First-principles data

formula; space group; case; method; remark; result
ReCl2Br2; Immm; -; TASK; -; largest spin moment on one atom 1.860 μB
MgLa₃Ce₃Sn; P4̄m2, tetragonal; -; PBEsol+SOC; -; "largest spin moment on one atom 0.715 μB; largest orbital moment on one atom, in size 0.380 μB"
Ba₃TiFe₂O₉; P3̄m1, trigonal; -; GGA-PBEsol; doubtful: the moment doesn't fit the electron count, so bands are partly filled on this k-mesh; largest spin moment on one atom 3.000 μB
ordered Rb₀.₅K₀.₅MnCl₃; Cmmm, orthorhombic; -; LDA; -; largest spin moment on one atom 4.436 μB
La₂ZnCrO₆(112̄0) slab; R3̄, rhombohedral; film thickness 8.3 Å; r²SCAN; -; largest spin moment on one atom 1.729 μB
Tm (thulium); -; thin film exposing the (001) face, about 8 Å thick, with yttrium in place of the outermost thulium; LDA (VWN); -; largest spin moment on one atom 1.199 μB
LaCo₂; Fd3̄m, cubic; Al_Co defect, 1 out of 16; GGA-PBEsol; -; largest spin moment on one atom 0.529 μB
ZnVO₃(001) slab; P1̄, triclinic; film thickness 5.0 Å; r²SCAN+rVV10; -; largest spin moment on one atom 0.775 μB